| Compound | Space group | System | Method | Remark | Result |
|---|---|---|---|---|---|
| wurtzite GaN containing 16.7 at.% ytterbium relative to total cations | - | stress-free, one quasi-random Ga40Yb8N48 cell, uniform polarization reversal through the layered hexagonal structure | r2SCAN | the same calculation in r2SCAN+rVV10 missed its lab check; real films switch at far lower fields | intrinsic coercive field from the maximum slope of the switching path, forward 30.6 MV/cm; backward-switching intrinsic E_c, from the steepest gradient of the energy–polarization path 30.6 MV/cm |
| interstitial O in amorphous In-Ga-Zn oxide (In:Ga:Zn = 4:1:1) | - | at a site where it rests at charge 0 as a peroxide ion, with O bonded to In at 2.32 Å, In at 2.35 Å, Zn at 2.49 Å, and O bonded to In at 2.24 Å, In at 2.27 Å, In at 2.62 Å, Fermi level at the conduction band minimum, against ½O2 | HSE06 | a learned potential made the glass; not checked against measurements, and a related check on crystals missed; one site in one model; includes a lasting rearrangement of the glass | E_f (q = 0) 0.51 eV; E_f (q = -2) -0.64 eV |
| AlRu | Pm-3m | H atoms randomly occupying interstitial sites, 2.8 per 100 lattice sites | r2SCAN on PBEsol geometries | - | DOS at E_F 0.71 states/(eV atom) |
| AlB2-type NbB₂ | - | (10-11) top surface, current along [-12-10], single crystal with fully diffuse surfaces | r2SCAN + a Boltzmann size-effect model | not checked against measurements; its bulk resistivity comes from a calculation that missed its lab check | resistivity at 295 K for a film thickness of 5 nm 16.1 micro-ohm cm; resistivity at 295 K for a film thickness of 10 nm 12.9 micro-ohm cm; resistivity at 295 K for a film thickness of 20 nm 11.3 micro-ohm cm |
| elementary step Al(CH₃CH(CH₂)CH₃)I* → I* + Al(CH₃CH(CH₂)CH₃)* on the Al/Sc termination of Al₃Sc(111) | - | - | harmonic transition-state theory on RPBE//rev-vdW-DF2 | - | log₁₀ of the forward rate constant k_f (s⁻¹) at 200 °C 11.5; log₁₀ of the forward rate constant k_f (s⁻¹) at 300 °C 11.7; log₁₀ of the forward rate constant k_f (s⁻¹) at 400 °C 11.8; 300 °C reverse rate constant per site at unit coverages, log10(k/s⁻¹) 10.6 |
| fluorinated α-Al2O3(0001), with 15.3 F per nm² | - | reaction Al* + 3 F* + 3 Sn(acac)2(g) → Al vacancy + Al(acac)3(g) + 3 SnF(acac)(g) at a top Al atom (originally bonded to 3 O and 3 F), 1.37 nm² cell | HSE06-D3(BJ)//r2SCAN+rVV10 | r2SCAN+rVV10 missed its lab check on which materials etch | overall reaction energy, normalized per atom removed 2.74 eV |
| single adatom of Cu on Co(0001) with one quarter of its top-layer sites taken by Mn | - | - | RPBE | the same calculation in r2SCAN+rVV10 missed its lab check on metal adatoms; the added element's arrangement is assumed | ΔE_ads from the free atom (negative = exothermic) -2.767 eV |
| gaseous RhMe3⁻ | - | anion of: trimethylrhodium | ωB97M-V//ωB97X-D3(BJ) | - | ground-state multiplicity 2 |